[r2SCAN+rVV10] Fe3 Ni3 Pd1 Pt1 (space group P4mm), neutral platinum on the palladium site, 32-atom cell, chemical potentials of the pure elements: energy of formation = -0.63 eV
[GGA-PBEsol] Cu1 Sb2 Zr6 (space group P-62m), substitutional indium impurity at the antimony site, 16.7% In-doped: N(E) within ~0.4 eV of EF = 0.932 states/eV per atom
[HSE] Cd1 Pb6 Te7 (space group I4/mmm), substitutional silver impurity at the lead site (site 2 of 3), substitution level 1/12: calculated electronic gap between occupied and empty levels = 0.000 eV
[GGA-PBEsol] Pt2 Si2 U1 (space group Fmmm), substitutional niobium impurity at the uranium site, substitution level 1/6: ΔE_sub = 1.14 eV
[r²SCAN] Ni5 Pd1 Pt4 (space group P4/mmm), (110) facet, slab thickness = 7.6 Å: magnetization M = 0.69 μB per atom
[rev-vdW-DF2] eulytite-type Bi4Ge3O12, substitutional selenium impurity at the bismuth site, substitution level 1/8 (remark: doubtful: it includes the strain energy of another functional's geometry): ΔE_sub = 4.53 eV
[HSE] HP-clinoenstatite MgSiO3, substitutional silver impurity at the silicon site, substitution level 1/8: ΔE_sub = 12.41 eV
[r²SCAN] Co2 Cu2 Pt1 (space group C2/m) (remark: doubtful: the cell's symmetry or starting geometry may have kept it from a lower structure): N(E) within ~0.4 eV of EF = 0.763 states/eV per atom, spin polarization ratio near the Fermi energy = -57.98 %, largest local magnetic moment (spin contribution) = 1.993 Bohr magnetons
[HISS] La2 Pd3 Zn6 (space group P-62m), (10-10) facet, slab thickness = 6.6 Å: N(E) within ~0.2 eV of EF = 0.473 states/eV per atom
[PET-OMat-S (machine-learned potential)] Ba4IrO6 (space group R-3c), Cs substituting for Ba (8-fold site), 1 in 16: ΔE_sub = 2.75 eV
[r²SCAN] Fr2 I6 Th1 (space group P-3m1), (10-10) facet, slab thickness = 7.3 Å: electron affinity = 2.28 eV
[r2SCAN+D3(BJ)-ATM] Al1 As8 In7 (space group R3m), neutral indium vacancy (site 5 of 7), 48-atom cell, chemical potentials of the pure elements (remark: doubtful: it includes the strain energy of another functional's geometry): energy of formation = 3.95 eV
[optB88-vdW] Al5 Ba4 In1 Sr1 (space group P-6m2), substitutional yttrium impurity at the barium site (14-fold site), substitution level 1/12: N(E) within ~0.4 eV of EF = 0.643 states/eV per atom
[rSCAN] Si3 Sn1 (space group P-4m2), neutral silicon vacancy (next to 4 Si), 32-atom supercell, Si-rich conditions (remark: doubtful: it includes the strain energy of another functional's geometry): energy of formation = 3.73 eV
[revTPSS] Ag1 Cu1 Sn8 (space group C222) (remark: doubtful: it includes the strain energy of another functional's geometry): ΔH_mix relative to AgSn4 (Ccce) and CuSn4 (Ccce) = 0.001 meV atom⁻¹
[GGA-PBEsol] Al2 La3 (space group P4/mbm), substitutional strontium impurity at the lanthanum site (6-fold site), substitution level 1/18: ΔE_sub = 0.46 eV